Simulation summary

Task: estimate the HSE06-D3(BJ)//r2SCAN+rVV10 result for the etch step (*O)2SiF2 + HCl(g) + NH3(g) → (*O)SiClF2 + *OH + NH3(g) (HCl breaking the Si-O back bond, with NH3 as the proton's relay; once the site has reacted with 1 HF) on amorphous SiO2 surface with a coverage of 4.1 OH/nm² (at the Si that starts bonded to F at 1.57, F at 1.58, O at 1.60 and O at 1.61 Å, whose 1.61 Å bond breaks, 1.45 nm² cell) (remark: r2SCAN+rVV10 missed its lab check on barriers; a higher saddle may lie on the way; a proton is already shared or passed in the adsorbed state; one patch of a glass that a learned potential made; one site of one small amorphous model; the saddle covers only a later part of the step; the surface is metastable, as it has a lower form).
Answer: ΔE‡ relative to the adsorbed reactants 1.42 eV and overall E_a (max. rise from any state to a later one, incl. desorption) 1.99 eV

Task: estimate the RPBE//r2SCAN+rVV10 result for the reaction NH3(g) → NH2* + H* (dissociative adsorption) at the two atoms of one dimer (bare Ge and bare Ge) on otherwise Cl-terminated Ge(001)-(2×1) (2.56 nm² cell) (remark: r2SCAN+rVV10 missed its lab check on barriers).
Answer: forward reaction barrier from the adsorbed state 1.83 eV, transition state energy with respect to the isolated reactants 0.56 eV and backward reaction barrier 1.06 eV